First-principles data

1. aqueous Si-O scission with H3PO4 as the etching species (SiF3-OSi(OH)3 cluster for SiO2), plus 4 explicit H2O, etchant conc. 1 M, proceeding associatively: r²SCAN-D4/SMD//B3LYP-D4 (remark: this method missed its lab check; the vibrations don't confirm a saddle) ΔG of TS5 (Si–O cleavage) vs. separated reactants at 25 °C 34.1 kJ/mol